Calculations on an O atom (bonded to 4 In at 2.13 to 2.23 Å) in amorphous oxide of In and Zn in the atomic ratio 5:1 (defect-free quenched configuration #5) with HSE06 on r²SCAN geometries (remark: such values missed their lab check; a learned potential made the glass) yield a nuclear quadrupole coupling constant C_Q of ¹⁷O of 2.24 MHz.
Calculations on the band of the antisymmetric C-H stretch of CH3 bonded to Al (2 modes per cell) at the reacting site before the step AlMe2* → AlMe* + Me* (earlier: AlMe3 monomer dissociates at its bond to Me) on bare Ru(0001) (1.0 nm² cell) with r²SCAN+rVV10 (remark: one Me had left the Al atom beforehand, which the equation doesn't show; other bonds also changed, which the equation doesn't show) yield an average bond length for the stretching mode of 1.095 Å and a Cartesian IFC between the bonded atoms in the bond direction of 30.0 eV/Å².
Calculations on adsorbed H$_{2}$ on Ir(111) with preadsorbed NH at 7.8 per nm² (surface cell area 1.03 nm²) with rev-vdW-DF2 (remark: this method missed its lab check on clean surfaces; the layer rearranges into a lower form than its reference) yield an adsorption energy ΔE$_{ads}$ (exothermic negative) of -0.11 eV and a weakening of adsorption relative to the clean surface (positive if weaker) of -0.07 eV.
With rev-vdW-DF2, we obtain for an ordered monolayer of the phosphonic acid C11H25O4P (R-PO(OH)2 → RPO3H* + ½ H2, R = 11-hydroxyundecyl) on (111) face of bare nickel (remark: this kind of calculation missed its lab check) a coverage Γ of lowest E per molecule (tested at 3.21, 3.85 and 4.81) of 4.81 molecules/nm².
Calculations on Co$_{\mathrm{B}}$ in boron nitride in F$\bar{4}$3m, #216 (charge -1, spin 3/2, about Td symmetry, nucleus: Co with 4 N at 1.82 Å, part of the defect and with the most spin) with HSE06 (remark: not checked against measurements) yield a ⁵⁹Co nuclear quadrupole coupling constant of 0.00 MHz.
Calculations on an O atom (in C8H23OSb2Si2; bonded to C and Sb; accepting an H bond from O) of the adsorbed product of the step O-Sb(OEt)2* + Sb(SiMe3)3 → O-Sb(OEt)(Sb(SiMe3)2)* + SiMe3(OEt) (earlier: Sb(OEt)3 binds at O-H and loses OEt as EtOH) on OH-terminated α-cristobalite SiO$_{2}$(101) bearing 4.9 single Si–OH groups per square nanometer (θ = 0.61 nm⁻²) with r²SCAN ΔSCF on r²SCAN+rVV10 geometries (remark: its lab check passed, but had no case like this; the product may have lower forms) yield an O 1s XPS shift due to initial-state effects, measured from the substrate's own peak of 0.15 eV.
With LAK on r²SCAN geometries, we obtain for Se-doped 4H-SiC (P6₃mc, 1.3×10²¹ cm⁻³, 2.78% of C sites substituted) (periodic array of neutral dopants, hexagonal site beside 4 Si, at the undoped r2SCAN lattice, site symmetry m, no SOC) (remark: not checked against measurements; another form is close in energy, and other methods may prefer it; the conduction band edge is ill-defined) a shift with doping of the lowest-lying state of the split conduction band minimum (CBM) of -0.918 eV, a spectral weight of the lowest level formed by splitting of the conduction band edge E$_{c}$ of 28 %, a change in energy on doping of the second-lowest level arising from the conduction band edge splitting of -0.085 eV, a Bloch spectral weight of the next-to-lowest level of the split CB edge of 50 %, an energy shift upon doping of the third-lowest level of the split conduction band minimum of 0.373 eV and a spectral weight of the third-lowest level into which the conduction band edge splits of 15 %.
Calculations on adsorbed H atom on H-precovered Rh(211), precoverage 10.1 × 10¹⁴ cm⁻² (surface cell area 1.78 nm²) with rev-vdW-DF2 (remark: this method missed its lab check on clean surfaces; the clean surface's cell may differ in width) yield a weakening of adsorption relative to the clean surface (positive if weaker) of 0.16 eV.
Calculations on gaseous TaOCl (name: chlorooxotantalum) with ωB97M-V//ωB97X-D3(BJ) (remark: not checked against measurements; a ground state's spin is unsure; spin-contaminated; lacks the spin-orbit correction; lacks much of the ion's spin-orbit lowering) yield an adiabatic electron affinity of 1.77 eV.
Calculations on the gas-phase silylation Ti(CH3)2Cp2 + SiH4 → Ti(SiH3)(CH3)Cp2 + CH4 with transition-state theory with Eckart tunneling on ωB97M-V//ωB97X-D3(BJ) (remark: not checked against measurements) yield a log10(k$_{∞}$/cm³ molecule⁻¹ s⁻¹) at 100 °C of -32.1, a log10(k$_{∞}$/cm³ molecule⁻¹ s⁻¹) at 200 °C of -28.5, a log10(k$_{∞}$/cm³ molecule⁻¹ s⁻¹) at 300 °C of -26.0 and a log10(k$_{∞}$/cm³ molecule⁻¹ s⁻¹) at 400 °C of -24.3.
With r²SCAN+rVV10, we obtain for the band of the antisymmetric C-H stretch of CH3 bonded to N (2 modes per cell) at the reacting site before the step NMe2* → MeN=CH2* + H* (earlier: NMe2 is adsorbed alone) on bare Mo(110) (1.1 nm² cell) (remark: not checked against measurements) an IR intensity per cell with the field normal to the surface of 2.0 km/mol.
Calculations on the gas-phase ion-pair formation e⁻ + SnCl3(O2CH) → SnCl3⁻ + O2CH⁺ (rearranged) + e⁻ with CCSD(T)//ωB97X-D3(BJ) (remark: not checked against measurements) yield a 0 K thermochemical limit for the reaction of 7.13 eV.
Calculations on a C atom (bonded to 2 H, C and S) of intact adsorbed BuSH on bare Ge(100), with buckled dimers (p(2×2)) (coverage 0.78 per nm²) with r²SCAN on r²SCAN+rVV10 geometries (remark: less sure, as electrons probably drifted into a level that the hole pulls down) yield a Q$_{Bader}$ of C (final state, incl. core-hole charge) of -1.09 e and a screening electrons gained by the adsorbate with the core hole (Bader count, which overstates charge transfer) of 0.31.
Calculations on Cu on Zn's site next to Ga on Zn's site in wurtzite ZnO in P63mc (charge +1, spin 1/2, about C1 symmetry, nucleus: Ga with 4 O at 1.84 to 1.87 Å, part of the defect, 3.37 Å from the atom with the most spin) with DD-PBE0 on HSE06 geometries yield a C$_{Q}$(⁶⁹Ga) of -7.44 MHz and a net unpaired spin inside the atomic Voronoi polyhedron of 0.000 electrons.
Calculations on gaseous CoBr (name: cobalt monobromide) with binary-encounter-Bethe (BEB) theory on G0W0 levels//ωB97X-D3(BJ) (remark: not checked against measurements) yield a σ$_{max}$ (total electron-impact ionization) of 8.19 Å² and an electron energy E$_{max}$ at peak ionization cross section of 88 eV.
With HSE06, we obtain for the Zr$_{\mathrm{Ga}}$–Fe$_{\mathrm{Ga}}$ pair in β-gallium oxide in C2/m, #12 (lowest-energy configuration for each charge state) (remark: not checked against measurements) a defect relaxation volume for q = 0 of 12.9 Å³.
Calculations on amorphous TiB$_{2}$ with one Ti atom replaced by Sn (sample mean, one value per site) with r²SCAN (remark: not checked against measurements; a learned potential made the glass; other atoms move most in some hops; some hops end in hardly any well; sites were chosen for an easy hop of the host's atom) yield a barrier to jump into a neighbouring Ti vacancy of 1.02 eV.
With optB88-vdW//rev-vdW-DF2, we obtain for the reaction H2* + F* → HF* + H* on Si-terminated HfSi(210) (axes b < c < a) (remark: not checked against measurements) a reaction energy with each species adsorbed separately of 1.40 eV.
With r²SCAN+rVV10//rev-vdW-DF2, we obtain for Ni(CH2CHCH2)Cp adsorbed on Al-terminated Ni2Al3(10-11) (remark: the same calculation in rev-vdW-DF2 missed its lab check on binding energies) a harmonic ΔG$_{ads}$ at 200 °C, 10 Pa of 0.03 eV, a harmonic ΔG$_{ads}$ at 300 °C, 10 Pa of 0.31 eV and a harmonic ΔG$_{ads}$ at 400 °C, 10 Pa of 0.58 eV.
With harmonic transition-state theory on rev-vdW-DF2, we obtain for the reaction Co(tmeda)Cl2* → Co(CH3N(CH2)CH2CH2N(CH3)CH3)Cl2* + H* on Si-terminated CoSi2(111) precovered with 6.1 I per nm² (1.49 nm² cell, tmeda: tetramethylethylenediamine) (remark: this method missed its lab check on clean surfaces' barriers; an adsorbed state may be short-lived; the layer rearranges into a higher form than its reference, and a lower one may exist; the search may have missed a lower arrangement of the layer; the barrier may be too low, as DFT didn't follow the whole path; may be too fast, as any rise to the separated fragments isn't counted) a decadic logarithm of the forward rate coefficient in s⁻¹ at 200 °C of 5.1, a decadic logarithm of the forward rate coefficient in s⁻¹ at 300 °C of 6.5 and a decadic logarithm of the forward rate coefficient in s⁻¹ at 400 °C of 7.5.
With r²SCAN, we obtain for a freestanding [110]-oriented nanowire, 0.97 nm in diameter, of osmium monosilicide in Pm$\bar{3}$m, #221 (24 atoms/cell, cell formula Os$_{12}$Si$_{12}$) an electronic density of states at the Fermi energy, N(E$_{F}$) of 0.304 states/(eV atom).
Calculations on Na$_{\mathrm{Ga}}$ in gallium arsenide (charge -1, spin 1/2, about C3v symmetry, nucleus: As with 4 Ga at 2.45 to 2.46 Å, 3.59 Å from the atom with the most spin, mean of 3 alike) with PBEsol on HSE06 geometries yield an arsenic-75 quadrupolar coupling constant C$_{Q}$ of 4.80 MHz and a net unpaired spin inside the atomic Voronoi polyhedron of 0.044 electrons.
Calculations on an O atom (in C8H19O3Ti; bonded to C and Ti; one of 2 alike) of the adsorbed product of the step O-Ti(OtBu)3* + H2O → O-Ti(OH)(OtBu)2* + tBuOH (earlier: Ti(OtBu)4 binds at O-H and loses OtBu as tBuOH) on hydroxylated anatase TiO$_{2}$(001) surface (4.7 terminal OH/nm²) (θ = 0.78 nm⁻²) with r²SCAN ΔSCF on r²SCAN+rVV10 geometries (remark: its lab check passed, but had no case like this; the real surface's full reconstruction is left out; the product may have lower forms) yield an O 1s binding energy (referenced to the vacuum level of the adsorbate-free surface, calibrated to one measured line) of 536.52 eV, a binding energy offset of the oxygen 1s photoemission peak from the substrate's own peak of 0.87 eV, an O 1s XPS shift due to initial-state effects, measured from the substrate's own peak of 0.04 eV and a final-state (screening) contribution to the O 1s binding energy shift from the substrate line of 0.83 eV.
With r²SCAN, we obtain for the C$_{\mathrm{i}}$–Ge$_{\mathrm{Si}}$ pair in silicon (spin-polarized, total moment 0 μB at charge state 0 and 1 μB at charge state -1) (remark: such energies were too low in their lab check) an optical ionization energy (vertical) for electron detrapping from charge -1 of 0.21 eV, a vertical emission energy for recombination of a valence band hole with the defect in charge state -1 of 0.56 eV and an optical ionization energy (vertical) for hole detrapping from charge 0 of 0.77 eV.
Calculations on migration of the P interstitial in platinum in Fm$\bar{3}$m, #225 (P_P2 = 1 bar, hypothetical dilute solution with compound formation suppressed) with RPBE + harmonic transition-state theory on rescaled r²SCAN geometries and vibrations (remark: not checked against measurements; run without spin, though r2SCAN would give the crystal moments; the small cell strains the saddle, raising its energy) yield a common logarithm of the permeability coefficient in atoms per metre per second at 100 °C of 6.4, a common logarithm of the permeability coefficient in atoms per metre per second at 400 °C of 11.4 and a common logarithm of the permeability coefficient in atoms per metre per second at 800 °C of 13.8.
Calculations on the surface reaction MoF6* + SiI3* → MoF5* + SiFI3* on the mixed Mo/Si-terminated (110) surface of tetragonal MoSi2 with harmonic transition-state theory on r²SCAN+rVV10//rev-vdW-DF2 (remark: the same calculation in rev-vdW-DF2 missed its lab check on barriers; the path may rise further; only an estimate, as no saddle converged) yield a log₁₀(k$_{1}$/s⁻¹), forward step, per site with θ = 1 for each adsorbed reactant, T = 200 °C of 6.4, a log₁₀(k$_{1}$/s⁻¹), forward step, per site with θ = 1 for each adsorbed reactant, T = 300 °C of 7.6, a log₁₀(k$_{1}$/s⁻¹), forward step, per site with θ = 1 for each adsorbed reactant, T = 400 °C of 8.4 and a log10 of the reverse reaction rate per site in s⁻¹ at unit coverages and 300 °C of -7.5.
With harmonic transition-state theory on optB88-vdW//rev-vdW-DF2, we obtain for the reaction Ta(NH2)Cp(CO)3* → Ta(NH2)Cp(CO)2* + CO* on N-terminated ε-TaN(10-11) (remark: the same calculation in rev-vdW-DF2 missed its lab check on barriers; no saddle was found on the path) a decadic logarithm of the forward rate coefficient in s⁻¹ at 200 °C of 12.8, a decadic logarithm of the forward rate coefficient in s⁻¹ at 300 °C of 13.1, a decadic logarithm of the forward rate coefficient in s⁻¹ at 400 °C of 13.1 and a log10 of the reverse reaction rate per site in s⁻¹ at unit coverages and 300 °C of -0.4.
Calculations on the Si$_{\mathrm{Hf}}$–Nb$_{\mathrm{Hf}}$ pair in monoclinic hafnium oxide in P2$_{1}$/c, #14 (spin-polarized, total moment 1 μB at charge state +2 and 0 μB at charge state +1) with HSE06 (remark: the same atoms are lower as another defect; from an extrapolated curve; such values missed their lab check) yield a Franck–Condon energy E$_{FC}$ in final charge state +2, from the ground-state geometry of initial charge state +1 of 1.14 eV and a S (q = +2, from the q = +1 geometry) of 34.
Calculations on S_W at a ⟨100⟩-type edge dislocation in tungsten in Im$\bar{3}$m, #229 (Burgers vector b = ⟨100⟩, ξ = ⟨011⟩, glide on (011), linear defect density of 1 per 8.9 Å) with PBEsol (remark: the same calculation in r2SCAN missed its lab check) yield a defect–dislocation binding energy, positive for attraction of 3.05 eV.
With r²SCAN with half a core hole, we obtain for an O atom (neighbours Ga at 1.91 Å (which has 5 O), In at 2.14 Å (5 O), In at 2.16 Å (5 O)) in amorphous oxide of In and Ga in the atomic ratio 1:2 (no defects, quench #5, broadening = 1 eV, energy calibrated to expt. ZnO peak) (remark: not checked against measurements; a learned potential made the glass) an O K-edge σ$_{abs}$ at peak 1 of 3 of 0.97 Mb, a X-ray absorption cross-section σ at the 2nd of 3 O K-edge peaks of 1.04 Mb and an O K-edge NEXAFS cross section at the 3rd of 3 maxima of 0.72 Mb.
Calculations on an O atom (bonded to 2 In and 2 Zn; 2.76 Å from the defect) at interstitial H (charge -1; as a hydroxyl; nearest metals Zn at 2.5 Å, Zn at 2.7 Å, In at 2.8 Å, In at 2.8 Å and In at 3.0 Å) in amorphous In-Zn oxide (In:Zn = 1:1) with r²SCAN (remark: not checked against measurements; a learned potential made the glass; it may ionize in a larger cell; metals trap two of the electrons, and in HSE06 such forms are almost never as stable as charge +1; without the cell's charged background, about 0.2 eV higher per unit of positive charge; with the core hole its sign may differ) yield an initial-state ΔBE(O 1s) vs. the O mean in the defect-free film of 0.14 eV and a defect-induced initial-state shift in the O 1s binding energy of the same atom of -0.12 eV.
With PBEsol on r²SCAN+rVV10 geometries, we obtain for a free-standing (101) film of 8 cation layers cut from polar orthorhombic (Pca21) Hf0.5Zr0.5O2 (polar axis c, Hf and Zr in alternate planes, with 1 HF taken up on each face per 37 Å² cell) (remark: not checked against measurements; it may have no barrier to the lower form; sensitive to the arrangement of H; only metastable) a vacuum level offset ΔE$_{vac}$ (positive polar face minus negative polar face) of -2.02 eV.